{"formula": "tetragonal ScTa2Al4", "sg": "I4/mmm, No. 139", "case": "Ti_Ta, site fraction 1/8", "xc": "r²SCAN-L", "average DOS within approximately ±0.4 eV of the Fermi level [states/eV per atom]": 0.512}
{"formula": "monoclinic Co2NiPt3Cu8", "sg": "C2, No. 5", "xc": "PBEsol", "volume per atom [Å³ per atom]": 12.1}
{"formula": "Sc2Te3", "sg": "C2/m", "case": "(010) surface, 18.2 Å film", "xc": "MS1", "electron affinity (EA) [eV]": 4.33}
{"formula": "tetragonal AgCu5", "sg": "P4/mmm, No. 123", "case": "(110) surface, film 3.7 angstroms in thickness", "xc": "LDA", "average DOS within approximately ±0.2 eV of the Fermi level [states/eV per atom]": 0.318}
{"formula": "hexagonal V3Pd4", "sg": "P6/mmm, No. 191", "case": "neutral Pd_V, simulation box of 28 atoms", "xc": "HSE06", "average DOS within approximately ±0.4 eV of the Fermi level [states/eV per atom]": 0.650}
{"formula": "monoclinic Hf2Ta6Si3Ge", "sg": "C2, No. 5", "xc": "r²SCAN-L", "remark": "doubtful: it includes the strain energy of another functional's geometry", "formation energy per atom [eV per atom]": -0.51}
{"formula": "tetragonal Sr2Pd4SnSb3", "sg": "P-4m2, No. 115", "case": "neutral V_Pd (site 1 of 3), 30 atoms per supercell, pure elements as reference", "xc": "r2SCAN", "defect formation energy [eV]": 1.14}
{"formula": "tetragonal AgSn2", "sg": "I4/mmm, No. 139", "case": "Pb_Sn, site fraction 1/18", "xc": "PBEsol", "remark": "doubtful: it relaxed to a cell whose proportions differ from the given one's by over 8%", "substitution energy [eV]": 0.09}
{"formula": "tetragonal PtPd9Ag2", "sg": "P4/mmm, No. 123", "case": "Cd_Ag, site fraction 1/4", "xc": "r2SCAN", "substitution energy [eV]": -1.11}
{"formula": "cubic MgScRhPd", "sg": "F-43m, No. 216", "case": "(110) surface, film 11.2 angstroms in thickness", "xc": "BLYP", "vacuum work function [eV]": 3.23}
{"formula": "cubic MgScPtAu", "sg": "F-43m, No. 216", "case": "Cd_Au, site fraction 1/16", "xc": "GAM", "average DOS within approximately ±0.4 eV of the Fermi level [states/eV per atom]": 0.529}
{"formula": "trigonal Sr9In3O2", "sg": "P-3, No. 147", "case": "Ga_In (site 1 of 2), site fraction 1/9", "xc": "PBEsol", "substitution energy [eV]": 0.46}
{"formula": "orthorhombic Ca2Zn4GeSi3", "sg": "C222, No. 21", "case": "In_Si (5-fold site), site fraction 1/9", "xc": "r2SCAN", "length of lattice vector a [Å]": 5.939, "b-axis length [Å]": 5.935, "lattice constant c [Å]": 10.57, "average distance from the dopant site to its 5 nearest neighbors [Å]": 2.648, "relative change in volume per atom [%]": 1.999}
{"formula": "trigonal Ca2Cu4SiGe", "sg": "P-3m1, No. 164", "case": "(10-10) surface, film 10.6 angstroms in thickness", "xc": "optB88-vdW", "vacuum work function [eV]": 3.66}
{"formula": "orthorhombic ZrTi2GeO8", "sg": "Cmm2, No. 35", "case": "neutral Ti_Ge, 48 atoms per supercell, pure elements as reference", "xc": "PBEsol", "defect formation energy [eV]": -4.52}
{"formula": "orthorhombic Sc2S2Te", "sg": "Immm, No. 71", "case": "(010) surface, film 7.6 angstroms in thickness", "xc": "LDA", "remark": "doubtful: it includes the strain energy of another functional's geometry", "E_surf [J/m^2]": 0.56}